DFT results

Q: What does DFT-r2SCAN give for gallium monoxide (Imm2, no. 44)?
A: The conduction-band density-of-states effective mass is 0.28 m0, the N_c at 300 K is 3.6e+18 cm⁻³, the energy difference between the first and second conduction bands is 1.89 eV, the hole eff. mass is 0.57 m0, the hole DOS effective mass is 1.9 m0 and the valence band effective density of states N_v at 300 K is 6.4e+19 cm⁻³.